Computed values

Within HSE06, SiSn (100) (Pmma) (4.1 Å layer with hydrogen surface passivation) is found to have a calculated band gap of 2.54 eV.
In2Te5 (Cmc2_1) was studied in HSE06@PBE, where its calculated band gap equals 1.07 eV.
An isolated sheet of NbScSe4 (P2/m) (2-layer) was studied in r2SCAN, where its calculated band gap equals 0.00 eV.
When bulk Cu (Fm-3m) is measured, the band gap is 0 eV (a metal, no gap). Cu (001) (10.7 Å thick layer) was studied in revPBE, where its calculated band gap equals 0.00 eV.